Calculated properties

Task: estimate the PBEsol ΔSCF on r2SCAN+rVV10 geometries result for a surface Ni atom (bonded to H, 6 Al and 4 Ni; 0.2 Å below the adsorbate-free surface's top heavy atom; one of 2 alike) beside reacted HI (split into I (on Al and Ni) and H (on Ni)) on bare, unpassivated (110) NiAl (adsorbed at a surface density of 1.08 × 10¹⁴ per cm²) (remark: its lab check passed, but had no case like this; other products may be lower).
Answer: Fermi-referenced Ni 2p3/2 XPS binding energy calibrated to a single measured peak 852.78 eV and binding energy offset of the nickel 2p3/2 photoemission peak from the substrate's own peak -0.09 eV

Q: What does RPBE ΔSCF on r2SCAN+rVV10 geometries give for a surface Ni atom (bonded to 4 Si, and to Cl of the adsorbate; 0.2 Å above the adsorbate-free surface's top heavy atom; one of 2 alike) beside intact adsorbed SiMeCl3 on clean (010)-oriented NiSi surface (Pnma convention, b shorter than a and c) (adsorbed at a surface density of 0.89 × 10¹⁴ per cm²) (remark: its lab check passed, but had no case like this; the thin slab distorts; the surface is metastable, as it has a lower form; its calibration, in a metal, may not carry over; at best metastable, as a reacted form is lower)?
A: The Fermi-referenced Ni 2p3/2 XPS binding energy calibrated to a single measured peak is 852.82 eV.